Simulation summary

amorphous HfO2 with a surface fluorine density of 6.7 nm⁻², surface Hf atom (bonded to 6 O, and to Cl of the adsorbate; 3.9 Å below the adsorbate-free surface's top heavy atom) beside intact adsorbed TiCl4, coverage 0.84 per nm² by HSE06 ΔSCF on r²SCAN+rVV10 geometries (remark: its lab check passed, but had no case like this; one small patch, and a learned potential made the glass; the surface is metastable, as it has a lower form; a bond of the surface opens; less sure for a transition metal in a compound) -> core-level Hf 4f7/2 binding-energy shift (relative to the substrate's own line) 0.56 eV